Formula; Symmetry; Method; p-type doping limit relative to the valence band maximum [eV]; n-type doping limit below the CBM [eV]
SrZn2P2; P-3m1, no. 164; the study of doping limits (r²SCAN, against HSE06's band edges); -0.65; -0.01